According to DFT (r2SCAN), YRu2GeSi (space group I4mm, #107) has a minimum optical phonon frequency ω_min at the Γ point (imaginary modes negative) of 126.1 cm⁻¹.

According to r2SCAN+D3(BJ), Bi2Se2ICl (space group Cm, #8) has an average volume per atom of 33.0 Å3/atom.

According to hybrid DFT (HSE06), Co4CuAgAl2 (space group Cmmm, #65) has an average volume per atom of 13.4 Å3/atom.

At the hybrid DFT (HSE06) level, In3Ga5P2As6 (space group R3m, #160) ((0001)-plane biaxial strain: +1.6%) shows a computed minimum direct band gap of 0.580 eV, a strain energy per atom of 5.624 meV atom⁻¹ and a mean in-plane stress (negative in compression) of 2.256 GPa.